r²SCAN+rVV10 run on LuNi [Pm-3m, no. 221], in the ScNi lattice finished: net magnetic moment = 0.00 μB per atom
HSE run on CaLa2Li3 [P4/mmm] finished: bulk modulus = 20 GPa